DFT results

vdW-DF-C09 run on RbAgO2 [C2/c], (100) surface, 16.3 Å film (remark: doubtful: it includes the strain energy of another functional's geometry) finished: surface energy = 0.57 J/m^2